When C₁₃H₁₀Cl₂N₂O [P1̄] is calculated with r2SCAN+rVV10, the ΔEf is -0.09 eV per atom.
We ran r²SCAN on SrMg2Zn [P4/nmm] and found that its ΔEf is -0.10 eV per atom.
When Co2Fe3V(PO4)6 [P1] is calculated with r2SCAN+U, the ΔEf is -2.19 eV per atom.
When Cs₂RbSn₂Br₇ [I4/mmm] is calculated with r2SCAN+rVV10, the ΔEf is -1.43 eV per atom.
We ran r²SCAN on Y₃RuIn₃Si₂ [P6̄2m] and found that its ΔEf is -0.67 eV per atom.
We ran r2SCAN+rVV10 on Sc₃Bi₂Te [Fddd] and found that its ΔEf is -1.02 eV per atom.
We ran r2SCAN+U on Cs₂KMo₃F₁₂ [R3̄m] and found that its ΔEf is -2.92 eV per atom.
When Pa₂N₃F [C2/m] is calculated with r²SCAN, the ΔEf is -2.49 eV per atom.
When Sr₆FeIr₂O₁₂ [C2/m] is calculated with r2SCAN+U, the ΔEf is -2.40 eV per atom.
When Ti3AuC [Cmcm] is calculated with r²SCAN, the ΔEf is -0.69 eV per atom.
We ran r2SCAN+rVV10 on Cs2PdBr3Cl [Amm2] and found that its ΔEf is -1.45 eV per atom.
When Mg₁₄CuBi [P6̄m2] is calculated with r²SCAN, the ΔEf is 0.01 eV per atom.
We ran r²SCAN on CoNi₉Pt₂ [P4/mmm] and found that its ΔEf is -0.06 eV per atom.
We ran r²SCAN on Cm₆TeO₁₂ [R3̄] and found that its ΔEf is -3.11 eV per atom.
When Zr₂Zn₇ [R3̄m] is calculated with r²SCAN, the ΔEf is -0.27 eV per atom.
We ran r²SCAN on Ca3PdSi3 [C2/m] and found that its ΔEf is -0.69 eV per atom.
We ran r2SCAN+rVV10 on α-sulfur [Fddd] and found that its ΔEf is 0.00 eV per atom. As measured, S (monoclinic, P21/c) has a formation enthalpy of 0.3 kJ/mol (298 K).
We ran r²SCAN on RbNaTeF6 [P312] and found that its ΔEf is -2.56 eV per atom.
We ran r2SCAN+rVV10 on Rb3Au2TlBi2 [Pm] and found that its ΔEf is -0.36 eV per atom.
We ran r²SCAN on VW₂Mo [F4̄3m] and found that its ΔEf is -0.10 eV per atom.
When Cs₂Tl₂ZnF₆ [C2/m] is calculated with r²SCAN, the ΔEf is -2.41 eV per atom.
When Cu₁₁As₃ [Amm2] is calculated with r²SCAN, the ΔEf is 0.05 eV per atom.
We ran r²SCAN on Y₆Sn₅ [Ibam] and found that its ΔEf is -0.86 eV per atom.
We ran r2SCAN+U on RbNpNbO₆ [Imma] and found that its ΔEf is -2.85 eV per atom.